First-principles data

## Hf5ZrS3 (R3)
LDA results
heat of formation: -1.24 eV atom⁻¹

## SrAg₂CuF₈ (I4̄, No. 82)
LDA results
remark: doubtful: it includes the strain energy of another functional's geometry
heat of formation: -2.08 eV atom⁻¹

## BaGeS₂O₈ (R3̄m, No. 166)
HSE06 results
heat of formation: -1.84 eV atom⁻¹

## BaCa₂Sn (Cmcm, No. 63)
AM05 results
heat of formation: -0.50 eV atom⁻¹

## HfAlCN (P3m1, No. 156)
GGA-PBEsol results
heat of formation: -0.55 eV atom⁻¹

## BaCoNi₃O₈ (R3̄m, No. 166)
HSE06 results
heat of formation: -1.29 eV atom⁻¹

## Mn4Rh4CoIr3Si4 (P-43m)
MACE-MPA-0 (machine-learned potential) results
heat of formation: -0.51 eV atom⁻¹

## Nb2TiCrN4 (Imma)
r²SCAN results
heat of formation: -1.25 eV atom⁻¹

## Ba₂ZnAsSb (Cmc2₁, No. 36)
HSE06 results
heat of formation: -1.06 eV atom⁻¹

## CoTi₂Te₄ (C2/m, No. 12)
vdW-DF-C09 results
heat of formation: -0.51 eV atom⁻¹

## Np2Rh2In (P4/mbm)
GGA-PBEsol results
heat of formation: -0.10 eV atom⁻¹

## CsSnI₂Br (Pmmm, No. 47)
GGA-PBEsol results
heat of formation: -1.17 eV atom⁻¹

## BaPbCu₂Se₂F₂ (P4mm, No. 99)
MS-PBEl results
remark: doubtful: it includes the strain energy of another functional's geometry
heat of formation: -1.45 eV atom⁻¹

## SrRu₂Ga₂ (I4/mmm, No. 139)
TM results
heat of formation: -0.16 eV atom⁻¹

## V₂Mn₃CoSi₂ (R3m, No. 160)
HSE06 results
heat of formation: -0.03 eV atom⁻¹

## CaAsF (Cmcm, No. 63)
PBEsol+D3(BJ) results
remark: doubtful: it includes the strain energy of another functional's geometry
heat of formation: -2.30 eV atom⁻¹

## Zr6FeMg5 (Immm)
PET-OMat-S (machine-learned potential) results
heat of formation: 0.08 eV atom⁻¹

## In₆AlP₇ (R3m, No. 160)
mBEEF results
remark: doubtful: it includes the strain energy of another functional's geometry
heat of formation: -0.36 eV atom⁻¹

## RuNi₂Pt₂Pd (P4/mmm, No. 123)
SCAN+rVV10 results
remark: doubtful: it includes the strain energy of another functional's geometry
heat of formation: -0.06 eV atom⁻¹

## Fe5PtPdNi (Imma)
GAM results
remark: doubtful: it includes the strain energy of another functional's geometry
heat of formation: -0.02 eV atom⁻¹

## Mg2Pb5S5Se2 (R3m)
PET-OMAD-S (machine-learned potential) results
heat of formation: -0.75 eV atom⁻¹

## V₂Cr₃ (I4/mmm, No. 139)
LDA results
remark: doubtful: it includes the strain energy of another functional's geometry
heat of formation: -0.08 eV atom⁻¹

## Tl₂MgH₄ (I4/mmm, No. 139)
AM05 results
heat of formation: 0.16 eV atom⁻¹

## C7H6N2S8 (C2)
r²SCAN+D3(BJ) results
heat of formation: 0.14 eV atom⁻¹